First-principles data

We ran r²SCAN+rVV10 on C2Cl16Si6 [P-1] (at 1.5 GPa) and found that its volume is 22 Å³/atom.

When Ca2Cu2ZnO2S2 [I4/mmm] (+3% biaxial strain in the (100) plane) is calculated with SevenNet-l3i5+D3(BJ) (machine-learned potential), the volume is 15 Å³/atom.

We ran HSE06+D3 on C$_{9}$H$_{7}$P$_{3}$ [No. 2] (ε$_{biax}$ = +2% in the (001) plane) and found that its volume is 14 Å³/atom.

We ran PBE+U on Pb$_{6}$Au$_{3}$Gd [No. 63] and found that its volume is 29 Å³/atom.

When AlMnLa$_{2}$Se$_{6}$ [No. 225] is calculated with PET-OMat-S (machine-learned potential), the volume is 24 Å³/atom.

When AlSr$_{2}$BaO$_{4}$F [No. 140] is calculated with DFT (r2SCAN), the volume is 15 Å³/atom.

When LiLa2NbO6 [P21/c] is calculated with PET-MAD-S 1.6+D3(BJ) (machine-learned potential), the volume is 13 Å³/atom.

When GaTaHfC [No. 164] is calculated with DFT (r2SCAN), the volume is 15 Å³/atom.